First-principles data

We ran binary-encounter-Bethe (BEB) theory on Hartree-Fock orbitals with an ωB97M-V threshold on gaseous Al(CH2SiMe3)Cl2 (name: dichloro(trimethylsilylmethyl)aluminium) (remark: not checked against measurements) and found that its electron-impact ionisation rate coefficient for Maxwellian electrons at kT = 2 eV is 3.5e-16 m³/s, its electron-impact ionisation rate coefficient for Maxwellian electrons at kT = 3 eV is 3.5e-15 m³/s, its electron-impact ionisation rate coefficient for Maxwellian electrons at kT = 5 eV is 2.7e-14 m³/s and its electron-impact ionisation rate coefficient for Maxwellian electrons at kT = 10 eV is 1.5e-13 m³/s.
When gaseous In(allyl)2 (name: bis(allyl)indium) is calculated with binary-encounter-Bethe (BEB) theory on Hartree-Fock orbitals with an ωB97M-V threshold (remark: not checked against measurements), the electron-impact ionisation rate coefficient for Maxwellian electrons at kT = 2 eV is 1.4e-15 m³/s, the electron-impact ionisation rate coefficient for Maxwellian electrons at kT = 3 eV is 7.4e-15 m³/s, the electron-impact ionisation rate coefficient for Maxwellian electrons at kT = 5 eV is 3.5e-14 m³/s and the electron-impact ionisation rate coefficient for Maxwellian electrons at kT = 10 eV is 1.5e-13 m³/s.
We ran binary-encounter-Bethe (BEB) theory on Hartree-Fock orbitals with an ωB97M-V threshold on gaseous HfCl4(PMe3) (name: tetrachloro(trimethylphosphine)hafnium) (remark: not checked against measurements; Hartree-Fock's electronic state may differ from DFT's) and found that its electron-impact ionisation rate coefficient for Maxwellian electrons at kT = 2 eV is 4.5e-16 m³/s, its electron-impact ionisation rate coefficient for Maxwellian electrons at kT = 3 eV is 4.3e-15 m³/s, its electron-impact ionisation rate coefficient for Maxwellian electrons at kT = 5 eV is 3.2e-14 m³/s and its electron-impact ionisation rate coefficient for Maxwellian electrons at kT = 10 eV is 1.8e-13 m³/s.
We ran binary-encounter-Bethe (BEB) theory on Hartree-Fock orbitals with an ωB97M-V threshold on gaseous ZnS (name: zinc monosulfide) (remark: not checked against measurements) and found that its electron-impact ionisation rate coefficient for Maxwellian electrons at kT = 2 eV is 8.9e-16 m³/s, its electron-impact ionisation rate coefficient for Maxwellian electrons at kT = 3 eV is 5.1e-15 m³/s, its electron-impact ionisation rate coefficient for Maxwellian electrons at kT = 5 eV is 2.3e-14 m³/s and its electron-impact ionisation rate coefficient for Maxwellian electrons at kT = 10 eV is 8.5e-14 m³/s.
When gaseous GaMeCl2 (name: dichloro(methyl)gallium) is calculated with binary-encounter-Bethe (BEB) theory on Hartree-Fock orbitals with an ωB97M-V threshold (remark: not checked against measurements), the electron-impact ionisation rate coefficient for Maxwellian electrons at kT = 2 eV is 1.7e-16 m³/s, the electron-impact ionisation rate coefficient for Maxwellian electrons at kT = 3 eV is 1.8e-15 m³/s, the electron-impact ionisation rate coefficient for Maxwellian electrons at kT = 5 eV is 1.4e-14 m³/s and the electron-impact ionisation rate coefficient for Maxwellian electrons at kT = 10 eV is 7.7e-14 m³/s.
We ran binary-encounter-Bethe (BEB) theory on Hartree-Fock orbitals with an ωB97M-V threshold on gaseous Hf(NMe2)3(OiPr) (name: tris(dimethylamido)(isopropoxo)hafnium) (remark: not checked against measurements; Hartree-Fock's electronic state may differ from DFT's) and found that its electron-impact ionisation rate coefficient for Maxwellian electrons at kT = 2 eV is 1.1e-15 m³/s, its electron-impact ionisation rate coefficient for Maxwellian electrons at kT = 3 eV is 7.4e-15 m³/s, its electron-impact ionisation rate coefficient for Maxwellian electrons at kT = 5 eV is 4.6e-14 m³/s and its electron-impact ionisation rate coefficient for Maxwellian electrons at kT = 10 eV is 2.4e-13 m³/s.
When gaseous YCl3(NHMe2) (name: trichloro(dimethylamine)yttrium) is calculated with binary-encounter-Bethe (BEB) theory on Hartree-Fock orbitals with an ωB97M-V threshold (remark: not checked against measurements; Hartree-Fock's electronic state may differ from DFT's), the electron-impact ionisation rate coefficient for Maxwellian electrons at kT = 2 eV is 3.4e-16 m³/s, the electron-impact ionisation rate coefficient for Maxwellian electrons at kT = 3 eV is 3.4e-15 m³/s, the electron-impact ionisation rate coefficient for Maxwellian electrons at kT = 5 eV is 2.5e-14 m³/s and the electron-impact ionisation rate coefficient for Maxwellian electrons at kT = 10 eV is 1.4e-13 m³/s.
When gaseous GeClI (name: chloroiodogermylene) is calculated with binary-encounter-Bethe (BEB) theory on Hartree-Fock orbitals with an ωB97M-V threshold (remark: not checked against measurements), the electron-impact ionisation rate coefficient for Maxwellian electrons at kT = 2 eV is 5.4e-16 m³/s, the electron-impact ionisation rate coefficient for Maxwellian electrons at kT = 3 eV is 4e-15 m³/s, the electron-impact ionisation rate coefficient for Maxwellian electrons at kT = 5 eV is 2.3e-14 m³/s and the electron-impact ionisation rate coefficient for Maxwellian electrons at kT = 10 eV is 1e-13 m³/s.
When gaseous GaF3 (name: gallium trifluoride) is calculated with binary-encounter-Bethe (BEB) theory on Hartree-Fock orbitals with an ωB97M-V threshold (remark: not checked against measurements; its ionization threshold is unsure), the electron-impact ionisation rate coefficient for Maxwellian electrons at kT = 2 eV is 8.5e-18 m³/s, the electron-impact ionisation rate coefficient for Maxwellian electrons at kT = 3 eV is 1.7e-16 m³/s, the electron-impact ionisation rate coefficient for Maxwellian electrons at kT = 5 eV is 2.2e-15 m³/s and the electron-impact ionisation rate coefficient for Maxwellian electrons at kT = 10 eV is 2e-14 m³/s.
We ran binary-encounter-Bethe (BEB) theory on Hartree-Fock orbitals with an ωB97M-V threshold on gaseous MoO2ClBr (name: bromochlorodioxomolybdenum) (remark: not checked against measurements; Hartree-Fock's electronic state may differ from DFT's) and found that its electron-impact ionisation rate coefficient for Maxwellian electrons at kT = 2 eV is 1.5e-16 m³/s, its electron-impact ionisation rate coefficient for Maxwellian electrons at kT = 3 eV is 1.6e-15 m³/s, its electron-impact ionisation rate coefficient for Maxwellian electrons at kT = 5 eV is 1.3e-14 m³/s and its electron-impact ionisation rate coefficient for Maxwellian electrons at kT = 10 eV is 7.6e-14 m³/s.
We ran binary-encounter-Bethe (BEB) theory on Hartree-Fock orbitals with an ωB97M-V threshold on gaseous Si(NH2)(NMe2)2 (name: amidobis(dimethylamido)silicon) (remark: not checked against measurements) and found that its electron-impact ionisation rate coefficient for Maxwellian electrons at kT = 2 eV is 1.2e-15 m³/s, its electron-impact ionisation rate coefficient for Maxwellian electrons at kT = 3 eV is 6.2e-15 m³/s, its electron-impact ionisation rate coefficient for Maxwellian electrons at kT = 5 eV is 3.2e-14 m³/s and its electron-impact ionisation rate coefficient for Maxwellian electrons at kT = 10 eV is 1.5e-13 m³/s.
When gaseous BH2(tBu) (name: (tert-butyl)borane) is calculated with binary-encounter-Bethe (BEB) theory on Hartree-Fock orbitals with an ωB97M-V threshold (remark: not checked against measurements), the electron-impact ionisation rate coefficient for Maxwellian electrons at kT = 2 eV is 1.9e-16 m³/s, the electron-impact ionisation rate coefficient for Maxwellian electrons at kT = 3 eV is 1.9e-15 m³/s, the electron-impact ionisation rate coefficient for Maxwellian electrons at kT = 5 eV is 1.4e-14 m³/s and the electron-impact ionisation rate coefficient for Maxwellian electrons at kT = 10 eV is 8.5e-14 m³/s.
We ran binary-encounter-Bethe (BEB) theory on Hartree-Fock orbitals with an ωB97M-V threshold on gaseous Si(OMe)3(StBu) (name: (tert-butanethiolato)trimethoxysilane) (remark: not checked against measurements) and found that its electron-impact ionisation rate coefficient for Maxwellian electrons at kT = 2 eV is 5.6e-16 m³/s, its electron-impact ionisation rate coefficient for Maxwellian electrons at kT = 3 eV is 4.6e-15 m³/s, its electron-impact ionisation rate coefficient for Maxwellian electrons at kT = 5 eV is 3.2e-14 m³/s and its electron-impact ionisation rate coefficient for Maxwellian electrons at kT = 10 eV is 1.8e-13 m³/s.
When gaseous HfCl(OMe) (name: chloro(methoxo)hafnium) is calculated with binary-encounter-Bethe (BEB) theory on Hartree-Fock orbitals with an ωB97M-V threshold (remark: not checked against measurements; Hartree-Fock's electronic state may differ from DFT's; the spin-orbit correction may lower a closed shell slightly too much), the electron-impact ionisation rate coefficient for Maxwellian electrons at kT = 2 eV is 9.8e-16 m³/s, the electron-impact ionisation rate coefficient for Maxwellian electrons at kT = 3 eV is 5.2e-15 m³/s, the electron-impact ionisation rate coefficient for Maxwellian electrons at kT = 5 eV is 2.4e-14 m³/s and the electron-impact ionisation rate coefficient for Maxwellian electrons at kT = 10 eV is 1e-13 m³/s.
We ran binary-encounter-Bethe (BEB) theory on Hartree-Fock orbitals with an ωB97M-V threshold on gaseous ZnCl(OtBu) (name: (tert-butoxo)chlorozinc) (remark: not checked against measurements) and found that its electron-impact ionisation rate coefficient for Maxwellian electrons at kT = 2 eV is 2.5e-16 m³/s, its electron-impact ionisation rate coefficient for Maxwellian electrons at kT = 3 eV is 2.4e-15 m³/s, its electron-impact ionisation rate coefficient for Maxwellian electrons at kT = 5 eV is 1.8e-14 m³/s and its electron-impact ionisation rate coefficient for Maxwellian electrons at kT = 10 eV is 1.1e-13 m³/s.
When gaseous TiF2(OH) (name: difluoro(hydroxo)titanium) is calculated with binary-encounter-Bethe (BEB) theory on Hartree-Fock orbitals with an ωB97M-V threshold (remark: not checked against measurements; Hartree-Fock's electronic state may differ from DFT's), the electron-impact ionisation rate coefficient for Maxwellian electrons at kT = 2 eV is 6.3e-17 m³/s, the electron-impact ionisation rate coefficient for Maxwellian electrons at kT = 3 eV is 5.6e-16 m³/s, the electron-impact ionisation rate coefficient for Maxwellian electrons at kT = 5 eV is 4.6e-15 m³/s and the electron-impact ionisation rate coefficient for Maxwellian electrons at kT = 10 eV is 3.1e-14 m³/s.
When gaseous TaF5(NCMe) (name: (acetonitrile)pentafluorotantalum) is calculated with binary-encounter-Bethe (BEB) theory on Hartree-Fock orbitals with an ωB97M-V threshold (remark: not checked against measurements; its ionization threshold is unsure; Hartree-Fock's electronic state may differ from DFT's), the electron-impact ionisation rate coefficient for Maxwellian electrons at kT = 2 eV is 3.2e-17 m³/s, the electron-impact ionisation rate coefficient for Maxwellian electrons at kT = 3 eV is 5.3e-16 m³/s, the electron-impact ionisation rate coefficient for Maxwellian electrons at kT = 5 eV is 6.3e-15 m³/s and the electron-impact ionisation rate coefficient for Maxwellian electrons at kT = 10 eV is 5.3e-14 m³/s.
We ran binary-encounter-Bethe (BEB) theory on Hartree-Fock orbitals with an ωB97M-V threshold on gaseous HfCl3(acac) (name: (acetylacetonato)trichlorohafnium) (remark: not checked against measurements; Hartree-Fock's electronic state may differ from DFT's) and found that its electron-impact ionisation rate coefficient for Maxwellian electrons at kT = 2 eV is 3.9e-16 m³/s, its electron-impact ionisation rate coefficient for Maxwellian electrons at kT = 3 eV is 3.8e-15 m³/s, its electron-impact ionisation rate coefficient for Maxwellian electrons at kT = 5 eV is 2.8e-14 m³/s and its electron-impact ionisation rate coefficient for Maxwellian electrons at kT = 10 eV is 1.6e-13 m³/s.
When gaseous ZrH2Cl2 (name: dichlorodihydridozirconium) is calculated with binary-encounter-Bethe (BEB) theory on Hartree-Fock orbitals with an ωB97M-V threshold (remark: not checked against measurements; Hartree-Fock's electronic state may differ from DFT's), the electron-impact ionisation rate coefficient for Maxwellian electrons at kT = 2 eV is 1.7e-16 m³/s, the electron-impact ionisation rate coefficient for Maxwellian electrons at kT = 3 eV is 1.8e-15 m³/s, the electron-impact ionisation rate coefficient for Maxwellian electrons at kT = 5 eV is 1.4e-14 m³/s and the electron-impact ionisation rate coefficient for Maxwellian electrons at kT = 10 eV is 7.7e-14 m³/s.
We ran binary-encounter-Bethe (BEB) theory on Hartree-Fock orbitals with an ωB97M-V threshold on gaseous InCl2(OEt) (name: dichloro(ethoxo)indium) (remark: not checked against measurements) and found that its electron-impact ionisation rate coefficient for Maxwellian electrons at kT = 2 eV is 2.7e-16 m³/s, its electron-impact ionisation rate coefficient for Maxwellian electrons at kT = 3 eV is 2.6e-15 m³/s, its electron-impact ionisation rate coefficient for Maxwellian electrons at kT = 5 eV is 1.9e-14 m³/s and its electron-impact ionisation rate coefficient for Maxwellian electrons at kT = 10 eV is 1e-13 m³/s.
We ran binary-encounter-Bethe (BEB) theory on Hartree-Fock orbitals with an ωB97M-V threshold on gaseous BH(NH2)2 (name: diaminoborane) (remark: not checked against measurements) and found that its electron-impact ionisation rate coefficient for Maxwellian electrons at kT = 2 eV is 1.8e-16 m³/s, its electron-impact ionisation rate coefficient for Maxwellian electrons at kT = 3 eV is 1.4e-15 m³/s, its electron-impact ionisation rate coefficient for Maxwellian electrons at kT = 5 eV is 9.1e-15 m³/s and its electron-impact ionisation rate coefficient for Maxwellian electrons at kT = 10 eV is 4.8e-14 m³/s.
When gaseous ZnClI (name: chloroiodozinc) is calculated with binary-encounter-Bethe (BEB) theory on Hartree-Fock orbitals with an ωB97M-V threshold (remark: not checked against measurements), the electron-impact ionisation rate coefficient for Maxwellian electrons at kT = 2 eV is 4.2e-16 m³/s, the electron-impact ionisation rate coefficient for Maxwellian electrons at kT = 3 eV is 3.2e-15 m³/s, the electron-impact ionisation rate coefficient for Maxwellian electrons at kT = 5 eV is 1.9e-14 m³/s and the electron-impact ionisation rate coefficient for Maxwellian electrons at kT = 10 eV is 8.9e-14 m³/s.
When gaseous Y(OMe)2 (name: dimethoxoyttrium) is calculated with binary-encounter-Bethe (BEB) theory on Hartree-Fock orbitals with an ωB97M-V threshold (remark: not checked against measurements; Hartree-Fock's electronic state may differ from DFT's), the electron-impact ionisation rate coefficient for Maxwellian electrons at kT = 2 eV is 2.9e-15 m³/s, the electron-impact ionisation rate coefficient for Maxwellian electrons at kT = 3 eV is 1e-14 m³/s, the electron-impact ionisation rate coefficient for Maxwellian electrons at kT = 5 eV is 3.5e-14 m³/s and the electron-impact ionisation rate coefficient for Maxwellian electrons at kT = 10 eV is 1.2e-13 m³/s.
We ran binary-encounter-Bethe (BEB) theory on Hartree-Fock orbitals with an ωB97M-V threshold on gaseous C5Me5 (name: pentamethylcyclopentadienyl radical) (remark: not checked against measurements) and found that its electron-impact ionisation rate coefficient for Maxwellian electrons at kT = 2 eV is 1e-15 m³/s, its electron-impact ionisation rate coefficient for Maxwellian electrons at kT = 3 eV is 5.9e-15 m³/s, its electron-impact ionisation rate coefficient for Maxwellian electrons at kT = 5 eV is 3.3e-14 m³/s and its electron-impact ionisation rate coefficient for Maxwellian electrons at kT = 10 eV is 1.6e-13 m³/s.